orthorhombic thallium thiocyanate in Pbcm, no. 57 | DFT-r2SCAN | F$_{vib}$ including zero-point energy at 50 K 66 meV per atom | F$_{vib}$ including zero-point energy at 100 K 59 meV per atom | F$_{vib}$ including zero-point energy at 200 K 32 meV per atom | F$_{vib}$ including zero-point energy at 298 K -3 meV per atom | F$_{vib}$ including zero-point energy at 600 K -147 meV per atom | F$_{vib}$ including zero-point energy at 1000 K -392 meV per atom
monoclinic GaAgTeS in Cc, no. 9 | r²SCAN+rVV10 | F$_{vib}$ including zero-point energy at 50 K 27 meV per atom | F$_{vib}$ including zero-point energy at 100 K 21 meV per atom | F$_{vib}$ including zero-point energy at 200 K -4 meV per atom | F$_{vib}$ including zero-point energy at 298 K -40 meV per atom | F$_{vib}$ including zero-point energy at 600 K -193 meV per atom | F$_{vib}$ including zero-point energy at 1000 K -455 meV per atom
sulvanite Cu3VS4 in P-43m | DFT-r2SCAN | F$_{vib}$ including zero-point energy at 50 K 43 meV per atom | F$_{vib}$ including zero-point energy at 100 K 41 meV per atom | F$_{vib}$ including zero-point energy at 200 K 26 meV per atom | F$_{vib}$ including zero-point energy at 298 K 2 meV per atom | F$_{vib}$ including zero-point energy at 600 K -112 meV per atom | F$_{vib}$ including zero-point energy at 1000 K -322 meV per atom
orthorhombic FeAg$_2$GeSe$_4$ in Pmn2$_1$, no. 31 | DFT-r2SCAN | F$_{vib}$ including zero-point energy at 50 K 24 meV per atom | F$_{vib}$ including zero-point energy at 100 K 17 meV per atom | F$_{vib}$ including zero-point energy at 200 K -9 meV per atom | F$_{vib}$ including zero-point energy at 298 K -47 meV per atom | F$_{vib}$ including zero-point energy at 600 K -206 meV per atom | F$_{vib}$ including zero-point energy at 1000 K -476 meV per atom
trigonal Mn$_2$ZnO$_6$ in P$\bar{3}$1m, no. 162 | r²SCAN+U | F$_{vib}$ including zero-point energy at 50 K 68 meV per atom | F$_{vib}$ including zero-point energy at 100 K 67 meV per atom | F$_{vib}$ including zero-point energy at 200 K 59 meV per atom | F$_{vib}$ including zero-point energy at 298 K 44 meV per atom | F$_{vib}$ including zero-point energy at 600 K -37 meV per atom | F$_{vib}$ including zero-point energy at 1000 K -201 meV per atom
monoclinic Mo$_2$CrSe$_4$S$_2$ in Pc, no. 7 | r²SCAN+rVV10 | F$_{vib}$ including zero-point energy at 50 K 41 meV per atom | F$_{vib}$ including zero-point energy at 100 K 39 meV per atom | F$_{vib}$ including zero-point energy at 200 K 25 meV per atom | F$_{vib}$ including zero-point energy at 298 K 2 meV per atom | F$_{vib}$ including zero-point energy at 600 K -111 meV per atom | F$_{vib}$ including zero-point energy at 1000 K -319 meV per atom
rhombohedral SrAl$_2$O$_7$B$_2$ in R$\bar{3}$c, no. 167 | DFT-r2SCAN | F$_{vib}$ including zero-point energy at 50 K 100 meV per atom | F$_{vib}$ including zero-point energy at 100 K 98 meV per atom | F$_{vib}$ including zero-point energy at 200 K 90 meV per atom | F$_{vib}$ including zero-point energy at 298 K 76 meV per atom | F$_{vib}$ including zero-point energy at 600 K 3 meV per atom | F$_{vib}$ including zero-point energy at 1000 K -143 meV per atom
cubic Ir$_2$ZnTe$_4$ in Fd$\bar{3}$m, no. 227 | r²SCAN+rVV10 | F$_{vib}$ including zero-point energy at 50 K 26 meV per atom | F$_{vib}$ including zero-point energy at 100 K 22 meV per atom | F$_{vib}$ including zero-point energy at 200 K 1 meV per atom | F$_{vib}$ including zero-point energy at 298 K -32 meV per atom | F$_{vib}$ including zero-point energy at 600 K -175 meV per atom | F$_{vib}$ including zero-point energy at 1000 K -425 meV per atom